DFT results

At the PET-MAD corrected by r2SCAN, by classical dynamics level, Ba3AlSnF5 (space group R-3m) (element: F, temperature: 800, vacancies: 0) (remark: the mean slope of a curved Arrhenius plot) shows an Arrhenius activation energy of fluorine diffusivity in the pristine bulk crystal from MD simulations using a DFT-corrected machine-learning potential of 0.87 eV.